Calculated properties

- Pb6C5Ge in P31m: LDA formation energy from the elements 1.4 eV atom⁻¹
- trigonal CrMo2TaN4 in P3m1, at 6 gigapascals: LDA (remark: doubtful) atomic volume 9 Å3/atom